First-principles data

The reaction O-SiH2Me* + H2O → O-SiHMe(OH)* + H2 (co-reactant's ligand exchange; following O-H* + SiH3Me → O-SiH2Me* + H2; the grafted Si is bonded to one O of the surface) on amorphous SiO2 with 4.1 OH per nm² (1.45 nm² cell) was studied in HSE06-D3(BJ)//r²SCAN+rVV10 (remark: r2SCAN+rVV10 missed its lab check on barriers; one patch of a glass that a learned potential made), where its activation energy from the adsorbed state equals 1.32 eV, its barrier height measured from the separated reactants equals 0.69 eV and its E_a,rev (from adsorbed products) equals 1.86 eV.